Calculations on isopropoxodimethylaluminium adsorbed on a full inhibitor layer of (dimethylamino)trimethylsilane (bound by SiMe3(NMe2) → SiC5H14N* + ½ H2; 1.9 per nm²), less one molecule per cell, on Ru (0001), bare (supercell area of 1.57 nm²) with r2SCAN+rVV10 yield a shortest distance from the molecule's C to the surface's Ru of 2.24 Å, a shortest distance from the molecule's Al to the surface's Ru of 2.57 Å, a precursor Al height above the top non-hydrogen atom of the undisturbed layer of -2.5 Å and a Bader net charge of the adsorbate of 0.21 e.